Computed values

WC gives AlVRe2 in F-43m (remark: doubtful: it includes the strain energy of another functional's geometry) a mixing energy relative to AlRe3 and AlV3 in the Fm-3m structure of -95.99 meV atom⁻¹.